## Co2Fe9Mn [P4/mmm], Cu_{Fe} (site 4 of 4), substituted fraction x = 1/18
DFT (r2SCAN) results
D(E) averaged from about 0.4 eV below to about 0.4 eV above EF: 0.694 states/eV per atom
DOS spin polarization near EF: -34.73 %
net magnetic moment of the simulation cell (spin only): 57.52 μ_B
maximum site-projected spin moment: 2.762 μ_B

## CoHfRuSc [F-43m]
hybrid DFT (HSE06) results
remark: doubtful: the cells may be in different spin or electronic states, so their differences needn't come from the stated change
D(E) averaged from about 0.4 eV below to about 0.4 eV above EF: 0.266 states/eV per atom

## As4Ga7NP2 [P1], Si_{As} (site 4 of 4), substituted fraction x = 1/8
SOGGA11 results
calculated energy of the lowest unoccupied state relative to the highest occupied state: 0.000 eV

## Sn2GeSi [Pm], (010) surface, 10.6 Å film, hydrogen-capped
DFT (LDA) results
ionization potential (IP): 4.55 eV

## MoN6Ti5 [I4/mmm]
vdW-DF-C09 results
remark: doubtful: it includes the strain energy of another functional's geometry
ΔHf: -1.09 eV/atom

## Ca2Pt3RhSi4 [C222], Hf_{Ca}, substituted fraction x = 1/6
hybrid DFT (HSE06) results
ΔE_sub: 0.39 eV

## Cd3ZnS2Te2 [P3m1], neutral Zn vacancy, 32-atom cell, from the pure elements
DFT (r2SCAN) results
formation energy: 2.87 eV

## Fe7Pt [Im-3m], neutral Va_{Fe} (next to 6 Fe and 2 Pt), 32-atom host supercell
DFT (PBEsol) results
D(E) averaged from about 0.4 eV below to about 0.4 eV above EF: 0.875 states/eV per atom
DOS spin polarization near EF: -14.24 %
net magnetic moment of the simulation cell (spin only): 71.35 μ_B
maximum site-projected spin moment: 2.668 μ_B

## CoRuSc6 [I4/mmm], (100) slab, 4.4 Å thick film
DFT (PBEsol) results
vacuum work function: 3.32 eV

## LuBiO3 [Pnma], (100) surface, 9.1 Å film
HISS+SOC results
remark: doubtful: it includes the strain energy of another functional's geometry
E_surf: 0.93 J/m2

## PtS [P4_2/m], Sb_{Pt} (site 2 of 3), substituted fraction x = 1/16
DFT (LDA) results
remark: doubtful: it includes the strain energy of another functional's geometry
ΔE_sub: 1.09 eV

## IrS4Sn [C2/m]
HSE06+D3(BJ) results
D(E) averaged from about 0.2 eV below to about 0.2 eV above EF: 0.572 states/eV per atom